Calculated properties

| compound | theory | remark | log10 k_fwd (s⁻¹ per site, unit coverages) at 200 °C | log10 k_fwd (s⁻¹ per site, unit coverages) at 300 °C | log10 k_fwd (s⁻¹ per site, unit coverages) at 400 °C | base-10 logarithm of the per-site reverse rate constant in s⁻¹ at 300 °C and unit coverages |
|---|---|---|---|---|---|---|
| the reaction cyclo[C(CC)CCC(CH2)CHCH]* + O* → cyclo[C(CC)CCC(CH)CHCH]* + OH* on Ru(10-15) | harmonic transition-state theory on rev-vdW-DF2 | this method missed its lab check on barriers | -7.2 | -3.6 | -1.1 | 1.5 |